Simulation summary

crystal & symmetry & system & method & remark & result \\
\hline
BaSb2F12 & P-1 & electrons & HSE06 with spin–orbit coupling & - & Seebeck coefficient (1e+21 cm⁻³ doping, 300 K) -23 μV/K \\
CuGaTe$_2$ & P3m1, No. 156 & valence-band holes & HSE06 with spin–orbit coupling & - & Seebeck coefficient (1e+18 cm⁻³ doping, 300 K) -23 μV/K; Seebeck coefficient (1e+19 cm⁻³ doping, 300 K) -7 μV/K; Seebeck coefficient (1e+20 cm⁻³ doping, 300 K) 66 μV/K; Seebeck coefficient (1e+21 cm⁻³ doping, 300 K) 22 μV/K \\
La2Ti2O7 & Cmc21 & electrons & HSE06 with spin–orbit coupling & - & Seebeck coefficient (1e+19 cm⁻³ doping, 300 K) -376 μV/K \\
Ni$_{2}$WC$_{8}$N$_{8}$ & I4/mcm & holes & r²SCAN with spin–orbit coupling & The undoped crystal's own electrons and holes change the coefficient by 10 μV/K or more up to 10¹⁸ per cm³ at 900 K, and the second set's often at heavier doping and lower temperature too. Those values hang on the gap, and on giving electrons and holes the same relaxation time. r2SCAN usually makes a gap too narrow & Seebeck coefficient (1e+21 cm⁻³ doping, 300 K) 37 μV/K \\
half-Heusler VCoSn & F-43m & holes & HSE06 with spin–orbit coupling & - & Seebeck coefficient (1e+18 cm⁻³ doping, 300 K) 736 μV/K; Seebeck coefficient (1e+19 cm⁻³ doping, 300 K) 538 μV/K; Seebeck coefficient (1e+20 cm⁻³ doping, 300 K) 342 μV/K; Seebeck coefficient (1e+21 cm⁻³ doping, 300 K) 166 μV/K \\
YIrGe$_2$ & Immm, No. 71 & electrons as charge carriers & r²SCAN with spin–orbit coupling & The undoped crystal's own electrons and holes change the coefficient by 10 μV/K or more up to 10²¹ per cm³ at 300 K, up to 10²¹ at 600 K and up to 10²¹ at 900 K, and the second set's often at heavier doping and lower temperature too. Those values hang on the overlap, and on giving electrons and holes the same relaxation time. HSE06 gives these bands no gap & Seebeck coefficient (1e+20 cm⁻³ doping, 300 K) -4 μV/K \\
Tl3SbS4 & P-1 & holes & HSE06 with spin–orbit coupling & - & Seebeck coefficient (1e+21 cm⁻³ doping, 300 K) 47 μV/K \\
ScGe2TaO8 & I-4m2 & holes & HSE06 with spin–orbit coupling & - & Seebeck coefficient (1e+18 cm⁻³ doping, 300 K) 728 μV/K; Seebeck coefficient (1e+19 cm⁻³ doping, 300 K) 530 μV/K; Seebeck coefficient (1e+20 cm⁻³ doping, 300 K) 335 μV/K; Seebeck coefficient (1e+21 cm⁻³ doping, 300 K) 159 μV/K \\
ordered Ba$_{0.75}$Sr$_{0.25}$MoO$_4$ & P1, No. 1 & electrons as charge carriers & HSE06 with spin–orbit coupling & - & Seebeck coefficient (1e+21 cm⁻³ doping, 300 K) -79 μV/K \\
CaBi$_2$F$_{12}$ & P$\bar{1}$, No. 2 & valence-band holes & HSE06 with spin–orbit coupling & The holes are so heavy that they may hop rather than move in bands, which the calculation assumes & Seebeck coefficient (1e+18 cm⁻³ doping, 300 K) 834 μV/K; Seebeck coefficient (1e+19 cm⁻³ doping, 300 K) 636 μV/K; Seebeck coefficient (1e+20 cm⁻³ doping, 300 K) 438 μV/K; Seebeck coefficient (1e+21 cm⁻³ doping, 300 K) 244 μV/K \\
Y4Si2O7S3 & I41/amd & holes & hybrid DFT (HSE06) & - & Seebeck coefficient (1e+20 cm⁻³ doping, 300 K) 154 μV/K; Seebeck coefficient (1e+21 cm⁻³ doping, 300 K) 58 μV/K \\
Cu2HgSiSe4 & I-42m & holes & HSE06 with spin–orbit coupling & - & Seebeck coefficient (1e+18 cm⁻³ doping, 300 K) 482 μV/K; Seebeck coefficient (1e+19 cm⁻³ doping, 300 K) 294 μV/K; Seebeck coefficient (1e+20 cm⁻³ doping, 300 K) 140 μV/K; Seebeck coefficient (1e+21 cm⁻³ doping, 300 K) 61 μV/K \\
La$_2$Ti$_4$O$_{11}$ & C2/c, No. 15 & electrons as charge carriers & r²SCAN with spin–orbit coupling & The electrons are so heavy that they may hop rather than move in bands, which the calculation assumes & Seebeck coefficient (1e+21 cm⁻³ doping, 300 K) -166 μV/K \\
omega-WB$_2$ & - & electrons as charge carriers & r²SCAN with spin–orbit coupling & The undoped crystal's own electrons and holes change the coefficient by 10 μV/K or more up to 10²¹ per cm³ at 300 K, up to 10²¹ at 600 K and up to 10²¹ at 900 K, and the second set's often at heavier doping and lower temperature too. Those values hang on the overlap, and on giving electrons and holes the same relaxation time. r2SCAN can close a real gap & Seebeck coefficient (1e+18 cm⁻³ doping, 300 K) -3 μV/K; Seebeck coefficient (1e+19 cm⁻³ doping, 300 K) -3 μV/K; Seebeck coefficient (1e+20 cm⁻³ doping, 300 K) -3 μV/K \\
K5AuP2 & P63/mmc & electrons & r²SCAN with spin–orbit coupling & The undoped crystal's own electrons and holes change the coefficient by 10 μV/K or more up to 10¹⁸ per cm³ at 900 K, and the second set's often at heavier doping and lower temperature too. Those values hang on the gap, and on giving electrons and holes the same relaxation time. r2SCAN usually makes a gap too narrow. HSE06 gives these bands a gap of 1.23 eV & Seebeck coefficient (1e+20 cm⁻³ doping, 300 K) -50 μV/K \\
C4H2KN3O & P21/c & holes & HSE06 with spin–orbit coupling & The holes are so heavy that they may hop rather than move in bands, which the calculation assumes & Seebeck coefficient (1e+18 cm⁻³ doping, 300 K) 805 μV/K; Seebeck coefficient (1e+19 cm⁻³ doping, 300 K) 606 μV/K; Seebeck coefficient (1e+20 cm⁻³ doping, 300 K) 407 μV/K; Seebeck coefficient (1e+21 cm⁻³ doping, 300 K) 206 μV/K \\
quartz-type BAsO$_4$ & P3$_1$21, No. 152 & electrons as charge carriers & r²SCAN with spin–orbit coupling & - & Seebeck coefficient (1e+21 cm⁻³ doping, 300 K) -15 μV/K \\
orthorhombic La$_2$TiO$_5$ & - & electrons as charge carriers & HSE06 with spin–orbit coupling & - & Seebeck coefficient (1e+21 cm⁻³ doping, 300 K) -83 μV/K \\
TaPtS5 & Cmcm & holes & r²SCAN with spin–orbit coupling & The undoped crystal's own electrons and holes change the coefficient by 10 μV/K or more up to 10²⁰ per cm³ at 300 K, up to 10²¹ at 600 K and up to 10²¹ at 900 K, and the second set's often at heavier doping and lower temperature too. Those values hang on the overlap, and on giving electrons and holes the same relaxation time. r2SCAN can close a real gap. HSE06 gives these bands no gap & Seebeck coefficient (1e+21 cm⁻³ doping, 300 K) 8 μV/K \\
Ba$_3$TiSn$_2$O$_9$ & P$\bar{3}$m1, No. 164 & valence-band holes & HSE06 with spin–orbit coupling & - & Seebeck coefficient (1e+18 cm⁻³ doping, 300 K) 730 μV/K; Seebeck coefficient (1e+19 cm⁻³ doping, 300 K) 532 μV/K; Seebeck coefficient (1e+20 cm⁻³ doping, 300 K) 336 μV/K; Seebeck coefficient (1e+21 cm⁻³ doping, 300 K) 150 μV/K \\
Zn5SeS4 & P3m1 & electrons & HSE06 with spin–orbit coupling & - & Seebeck coefficient (1e+18 cm⁻³ doping, 300 K) -283 μV/K; Seebeck coefficient (1e+19 cm⁻³ doping, 300 K) -111 μV/K; Seebeck coefficient (1e+20 cm⁻³ doping, 300 K) -31 μV/K \\
Na$_2$MgPb & P6$_3$/mmc, No. 194 & electrons as charge carriers & r²SCAN with spin–orbit coupling & The undoped crystal's own electrons and holes change the coefficient by 10 μV/K or more up to 10²⁰ per cm³ at 300 K, up to 10²⁰ at 600 K and up to 10²⁰ at 900 K, and the second set's often at heavier doping and lower temperature too. Those values, of which some even have their sign reversed, hang on the overlap, and on giving electrons and holes the same relaxation time. r2SCAN can close a real gap. HSE06 gives these bands no gap & Seebeck coefficient (1e+20 cm⁻³ doping, 300 K) -3 μV/K \\
Ba2Mg2Sb3 & C2/m & electrons & HSE06 with spin–orbit coupling & - & Seebeck coefficient (1e+21 cm⁻³ doping, 300 K) -8 μV/K \\
Zn$_3$P$_2$S$_8$ & P$\bar{4}$n2, No. 118 & electrons as charge carriers & HSE06 with spin–orbit coupling & - & Seebeck coefficient (1e+21 cm⁻³ doping, 300 K) -37 μV/K \\
ZnC$_4$O$_4$·2H$_2$O & C2/c, No. 15 & valence-band holes & HSE06 with spin–orbit coupling & The holes are so heavy that they may hop rather than move in bands, which the calculation assumes & Seebeck coefficient (1e+18 cm⁻³ doping, 300 K) 751 μV/K; Seebeck coefficient (1e+19 cm⁻³ doping, 300 K) 552 μV/K; Seebeck coefficient (1e+20 cm⁻³ doping, 300 K) 354 μV/K; Seebeck coefficient (1e+21 cm⁻³ doping, 300 K) 152 μV/K \\
MgCd4Te5 & R3m & holes & HSE06 with spin–orbit coupling & - & Seebeck coefficient (1e+21 cm⁻³ doping, 300 K) 29 μV/K \\
Li$_4$GeO$_4$ & Cmcm, No. 63 & valence-band holes & HSE06 with spin–orbit coupling & - & Seebeck coefficient (1e+18 cm⁻³ doping, 300 K) 651 μV/K; Seebeck coefficient (1e+19 cm⁻³ doping, 300 K) 454 μV/K; Seebeck coefficient (1e+20 cm⁻³ doping, 300 K) 270 μV/K; Seebeck coefficient (1e+21 cm⁻³ doping, 300 K) 151 μV/K \\
SO$_3$ & P2$_1$/c, No. 14 & electrons as charge carriers & r²SCAN with spin–orbit coupling & - & Seebeck coefficient (1e+21 cm⁻³ doping, 300 K) -25 μV/K \\
ScAl$_3$C$_3$ & P6$_3$/mmc, No. 194 & valence-band holes & HSE06 with spin–orbit coupling & - & Seebeck coefficient (1e+21 cm⁻³ doping, 300 K) 32 μV/K \\
LaAgSb$_2$ & P4/nmm, No. 129 & valence-band holes & r²SCAN with spin–orbit coupling & The undoped crystal's own electrons and holes change the coefficient by 10 μV/K or more up to 10²¹ per cm³ at 300 K, up to 10²¹ at 600 K and up to 10²¹ at 900 K, and the second set's often at heavier doping and lower temperature too. Those values, of which some even have their sign reversed, hang on the overlap, and on giving electrons and holes the same relaxation time. r2SCAN can close a real gap & Seebeck coefficient (1e+18 cm⁻³ doping, 300 K) -19 μV/K; Seebeck coefficient (1e+19 cm⁻³ doping, 300 K) -19 μV/K; Seebeck coefficient (1e+20 cm⁻³ doping, 300 K) -22 μV/K; Seebeck coefficient (1e+21 cm⁻³ doping, 300 K) -34 μV/K \\
ordered InSe$_{0.75}$S$_{0.25}$ & P6$_3$mc, No. 186 & valence-band holes & HSE06 with spin–orbit coupling & - & Seebeck coefficient (1e+19 cm⁻³ doping, 300 K) 244 μV/K; Seebeck coefficient (1e+21 cm⁻³ doping, 300 K) 16 μV/K \\
10H-SiC & P3m1 & electrons & HSE06 with spin–orbit coupling & - & Seebeck coefficient (1e+18 cm⁻³ doping, 300 K) -504 μV/K; Seebeck coefficient (1e+19 cm⁻³ doping, 300 K) -308 μV/K; Seebeck coefficient (1e+20 cm⁻³ doping, 300 K) -127 μV/K; Seebeck coefficient (1e+21 cm⁻³ doping, 300 K) -26 μV/K \\